Calculated properties

compound; space group; theory; result
Bi₂CoZr₆; P6̄2m; DFT (r2SCAN); "average atomic basin volume of zirconium from Bader analysis 18.6 Å3; average atomic basin volume of cobalt from Bader analysis 22.5 Å3; average atomic basin volume of bismuth from Bader analysis 32.1 Å3"
RhCu5Zn6; Cmmm; DFT (r2SCAN); "average atomic basin volume of rhodium from Bader analysis 16.8 Å3; average atomic basin volume of copper from Bader analysis 12.5 Å3; average atomic basin volume of zinc from Bader analysis 12.0 Å3"
Zr8C2N; C2/m; DFT (r2SCAN); "average atomic basin volume of zirconium from Bader analysis 19.7 Å3; average atomic basin volume of carbon from Bader analysis 15.4 Å3; average atomic basin volume of nitrogen from Bader analysis 12.3 Å3"
Nb₃InTe₃; P2₁/m; r2SCAN+rVV10; "average atomic basin volume of indium from Bader analysis 25.2 Å3; average atomic basin volume of niobium from Bader analysis 16.7 Å3; average atomic basin volume of tellurium from Bader analysis 33.6 Å3"
IrRhRuW; Pmmm; DFT (r2SCAN); "average atomic basin volume of tungsten from Bader analysis 12.7 Å3; average atomic basin volume of ruthenium from Bader analysis 13.8 Å3; average atomic basin volume of rhodium from Bader analysis 14.0 Å3; average atomic basin volume of iridium from Bader analysis 16.2 Å3"
BiHg4Se2Cl5; P21/c; r2SCAN+rVV10; "average atomic basin volume of bismuth from Bader analysis 20.5 Å3; average atomic basin volume of mercury from Bader analysis 27.0 Å3; average atomic basin volume of selenium from Bader analysis 29.0 Å3; average atomic basin volume of chlorine from Bader analysis 31.5 Å3"
ZnHgTl₂Cl₆; C2/m; r2SCAN+rVV10; "average atomic basin volume of thallium from Bader analysis 31.0 Å3; average atomic basin volume of mercury from Bader analysis 20.1 Å3; average atomic basin volume of zinc from Bader analysis 10.4 Å3; average atomic basin volume of chlorine from Bader analysis 27.6 Å3"
Y₄AsSe₃; I4/mmm; DFT (r2SCAN); "average atomic basin volume of yttrium from Bader analysis 16.0 Å3; average atomic basin volume of arsenic from Bader analysis 33.6 Å3; average atomic basin volume of selenium from Bader analysis 31.7 Å3"